Calculated properties

Task: estimate the r2SCAN on r2SCAN+rVV10 geometries result for a surface Cu atom (bonded to 8 Cu, and to F of the adsorbate; 0.1 Å above the adsorbate-free surface's top heavy atom; one of 6 alike) beside reacted SF6 (split into F3S (with no bond to the surface) and 3 × F (on Cu)) on clean Cu(100) (at a coverage of 0.99/nm²) (remark: other products may be lower).
Answer: Bader effective charge of copper in the ground state 0.22 e, Bader charge on core-ionised Cu, counting the hole's positive charge 0.71 e and full span of initial-state Cu 2p3/2 XPS shifts within the set of like atoms (highest − lowest) 0.06 eV